amorphous InGaZnO4 (cooled at 3 K/ps), O atom (bonded to 1 In, 1 Ga and 1 Zn; 3.08 Å from the defect) at an O vacancy with one H 3.7 Å away (charge -1; as H on metal; the missing O was bonded to 1 In, 1 Ga and 2 Zn; the metals nearest to the vacant site are Ga at 1.2 Å, Ga at 1.7 Å, Ga at 2.8 Å, Zn at 3.0 Å and In at 3.3 Å) / r²SCAN (remark: not checked against measurements; a learned potential made the glass; it may ionize in a larger cell; metals trap two of the electrons, and in HSE06 such forms are almost never as stable as charge +1; without the cell's charged background, about 0.2 eV higher per unit of positive charge; with the core hole its sign may differ) / initial-state contribution to the O 1s binding energy shift from the average over O atoms in the defect-free film: -0.47 eV / change in the atom's initial-state O 1s binding energy on introducing the defect: -0.23 eV